Task: estimate the r2SCAN result for the (11$\bar{2}$) face of Co3 Ni7 [C2/m, No. 12].
Answer: surface energy σ 2.18 J m⁻²

Q: What does r2SCAN give for O6 Se2 Ti1 [P2$_1$/c, No. 14]?
A: The mass density is 3.94 g/cc, the E$_{compound}$ − E$_{competing}$ phases is -55 meV atom⁻¹ and the cohesive energy (E$_{coh}$) is 4.61 eV/atom.

Task: estimate the r2SCAN result for Au1 In1 O2 [P6$_3$/mmc, No. 194].
Answer: total magnetic moment per atom 0.00 μ_B/atom

Task: estimate the r2SCAN result for C14 Laves phase TmRu$_2$ (remark: 4f moments left out).
Answer: maximum magnetic moment on an individual atom 0.09 μ_B, magnetisation μ$_{0M}$ 0.03 T and unsigned degree of spin polarisation at E$_F$ 10 %